| Formula | Theory | Remark | E°_red (vs. SHE) [V] |
|---|---|---|---|
| the aqueous half-reaction [SbF(OH)5]⁻ + 2 H⁺ + 2 e⁻ ⇌ [SbF(OH)3]⁻ + 2 H2O | r2SCAN-D4/SMD//B3LYP-D4 with no outer waters | the same calculation in ωB97M-V/SMD missed its lab check; the method's mean absolute error on like measurements is 0.26 V | 0.34 |